Simulation summary

Q: What does PET-MAD-S 1.6 (machine-learned potential) give for SnGe2Si6C (Cm)?
A: The longitudinal speed of sound in a polycrystal is 6.660 km/s, the transverse speed of sound in a polycrystal is 3.918 km/s and the elastic Debye temperature is 478.4 K.

Q: What does DFT (PBEsol) give for CrFe5Ir2N2 (I4/mmm) (remark: doubtful)?
A: The longitudinal speed of sound in a polycrystal is 6.043 km/s, the transverse speed of sound in a polycrystal is 3.470 km/s and the elastic Debye temperature is 522.1 K.

Q: What does PET-MAD-S 1.6 (machine-learned potential) give for NaKTe (F-43m)?
A: The longitudinal speed of sound in a polycrystal is 3.056 km/s, the transverse speed of sound in a polycrystal is 1.552 km/s and the elastic Debye temperature is 152.8 K.

Q: What does PET-OMAD-S (machine-learned potential) give for SiC3 (P31m)?
A: The longitudinal speed of sound in a polycrystal is 13.54 km/s, the transverse speed of sound in a polycrystal is 8.577 km/s and the elastic Debye temperature is 1406 K.

Task: estimate the DFT (PBEsol) result for CoRh2Au (I-4m2).
Answer: longitudinal speed of sound in a polycrystal 5.023 km/s, transverse speed of sound in a polycrystal 2.623 km/s and elastic Debye temperature 364.7 K

Q: What does DFT (PBEsol) give for AlGaN2 (Cm)?
A: The longitudinal speed of sound in a polycrystal is 8.545 km/s, the transverse speed of sound in a polycrystal is 4.878 km/s and the elastic Debye temperature is 727.6 K.

Q: What does HSE06 hybrid DFT give for In3AlSb3As (Pmm2)?
A: The longitudinal speed of sound in a polycrystal is 4.025 km/s, the transverse speed of sound in a polycrystal is 2.249 km/s and the elastic Debye temperature is 235.4 K.

Task: estimate the PET-MAD-S 1.6 (machine-learned potential) result for Al2Ga2N3P (Cm).
Answer: longitudinal speed of sound in a polycrystal 8.002 km/s, transverse speed of sound in a polycrystal 4.517 km/s and elastic Debye temperature 638.5 K

Task: estimate the MACE-MPA-0 (machine-learned potential) result for Cs2LuAgBr6 (Fm-3m).
Answer: longitudinal speed of sound in a polycrystal 2.566 km/s, transverse speed of sound in a polycrystal 1.290 km/s and elastic Debye temperature 130.0 K

Task: estimate the PET-OMAD-S (machine-learned potential) result for LiTiPdAl (F-43m).
Answer: longitudinal speed of sound in a polycrystal 5.991 km/s, transverse speed of sound in a polycrystal 3.314 km/s and elastic Debye temperature 453.5 K

Q: What does DFT (PBEsol) give for Zr6Al2GaN3 (C2/m)?
A: The longitudinal speed of sound in a polycrystal is 6.492 km/s, the transverse speed of sound in a polycrystal is 3.690 km/s and the elastic Debye temperature is 485.0 K.